First-principles data

monoclinic ScGa2Al3N6 (010) surface (C2/m, No. 12), 8.9 Å thin film; DFT (PBE); electron affinity χ 4.7 eV
Ga6Te3Se2S, isolated sheet; HSE06@PBE (remark: doubtful); electron affinity χ 3.5 eV
rock-salt rubidium bromide (001) surface, 6.8 Å thin film; SCAN; electron affinity χ 1.1 eV
alpha-mercuric iodide, isolated sheet, 5 layers thick; PBE+D3(BJ); electron affinity χ 4.8 eV
RbGaF4, (100) film, about 7 Å thick (on the ordered crystal's own axes), with Cl for the outermost F; HSE06@PBE; electron affinity χ 2.4 eV
monoclinic ordered GeS0.5Se0.25Te0.25 (010) surface (Cm, No. 8), 9.9 Å thin film; HSE06@PBE; electron affinity χ 3.9 eV
tetragonal ordered CdS0.5Se0.5 (110) surface (P4/mmm, No. 123), 5.5 Å thin film; DFT (PBEsol); electron affinity χ 4.7 eV
iron pyrite (FeS2), (001) surface, 8.0 Å thin film; DFT (PBEsol) (remark: doubtful); electron affinity χ 4.5 eV